Calculated properties

With SevenNet-0 (machine-learned potential), we obtain for PbCaRu₂O₆ in #121 a ΔE_f of -1.38 eV/atom. With PET-MAD-S 1.6 (machine-learned potential), we obtain for Ga₃PAsSb in #44 a ΔE_f of -0.35 eV/atom. Calculations on GaAl5Sb6 in P3m1 with PBE+D3(BJ) (remark: doubtful: it includes the strain energy of another functional's geometry) yield a ΔE_f of -0.09 eV/atom. Calculations on RuMo2Si6 in P-3m1 with MACE-MPA-0 (machine-learned potential) yield a ΔE_f of -0.13 eV/atom. With MACE-MPA-0 (machine-learned potential), we obtain for In₄BP₄As in #44 a ΔE_f of -0.03 eV/atom. Calculations on HgMgSeTe in P4/mmm with PBEsol yield a ΔE_f of -0.52 eV/atom. Calculations on ordered Mo₀.₅W₀.₅Se₂ in #187 with PET-OMAD-S (machine-learned potential) (remark: doubtful: it includes the strain energy of another functional's geometry) yield a ΔE_f of -0.65 eV/atom. Calculations on Hg₂Cd₂S₃Se in #156 with PBE yield a ΔE_f of -0.37 eV/atom.